DFT results

- H<sub>4</sub>CoO<sub>2</sub>Br<sub>2</sub> (#12), Se<sub>Br</sub>, on 1 of 6 sublattice sites: TM theoretical ε(lowest unoccupied) − ε(highest occupied) 0.240 eV
- potassium scandium oxide (KScO<sub>2</sub>) (#194), (11-20) surface plane, 6.4-Å-thick slab: PBEsol conduction band minimum below the vacuum level 0.95 eV
- lead aluminum titanium oxide (PbAl<sub>2</sub>TiO<sub>6</sub>) (#15), (001) surface plane, 11.1-Å-thick slab: r2SCAN+rVV10 conduction band minimum below the vacuum level 3.41 eV
- intermetallic Fe<sub>3</sub>Pt<sub>4</sub>PdNi<sub>4</sub> (#6), Pt<sub>Fe</sub><sup>0</sup> (next to 5 Ni and 7 Pt), 24-atom supercell, elemental reference states: HSE06 (remark: doubtful: it includes the strain energy of another functional's geometry) energy of formation 1.19 eV
- titanium tin selenide (Ti<sub>2</sub>Sn<sub>3</sub>Se<sub>10</sub>) (#2), Ge<sub>Sn</sub> (site 2 of 2), on 1 of 6 sublattice sites: HSE06+D3(BJ) DOS within ~0.4 eV of E<sub>F</sub> 0.268 states/eV per atom
- HfZn3AlGa2 (C2/m): LDA (remark: doubtful: it includes the strain energy of another functional's geometry) ΔE<sub>mix</sub> vs. R-3m HfZn<sub>3</sub>Ga<sub>3</sub> and R-3m HfZn<sub>3</sub>Al<sub>3</sub> -2.814 meV per atom
- barium zinc sulfide (BaZnS<sub>2</sub>) (#84): PBEsol formation energy per atom -1.38 eV atom⁻¹
- Pb2Sn2SeTe3 (C2/m), (100) surface, 21.8 Å film: PBEsol conduction band minimum below the vacuum level 4.53 eV